According to LC-ωPBE-D3(BJ)/SMD//B3LYP-D4 with no outer waters, the aqueous conversion of [Cu(C5H7O2)(H2O)4]⁺ (octahedral, doublet, ligand bound by 2 carbonyl O) to [Cu(C5H7O2)(H2O)2]⁺ (square planar, doublet, ligand bound by 2 carbonyl O) (balanced by liquid water; ligand, in any protonation state: acetylacetonate) (remark: not checked against measurements) has a Gibbs energy change under standard-state conditions at 25 °C of -4.5 kJ/mol.